Q: What does r2SCAN+SOC give for copper zinc aluminum silicide (Cu₂Zn₄AlSi) (No. 187)?
A: The calculated energy band gap is 0.0 eV.

Q: What does HSE06 give for Ca2Rh2Ag (C2/m)?
A: The calculated energy band gap is 0.0 eV.

Task: estimate the WC result for monoclinic LuOF.
Answer: calculated energy band gap 4.7 eV

In the lab, unstrained V3N (phase not stated) shows a band gap of 0 eV (metallic, no gap).
Q: What does revTPSS give for vanadium nitride (V₃N) (No. 182) (in the unit cell of W₃N)?
A: The calculated energy band gap is 0.0 eV.

Task: estimate the r2SCAN+D3(BJ)-ATM+SOC result for Ta₄GaGeC₂ (No. 187).
Answer: calculated energy band gap 0.0 eV

Task: estimate the HSE12 result for hafnium zirconium vanadium germanide (Hf₃ZrV₄Ge₄) (No. 107).
Answer: calculated energy band gap 0.0 eV

Task: estimate the HSE06 result for AuAg4 (Immm).
Answer: calculated energy band gap 0.0 eV

Task: estimate the r2SCAN+rVV10 result for intermetallic Mn₃Co₄Pb (No. 139).
Answer: calculated energy band gap 0.0 eV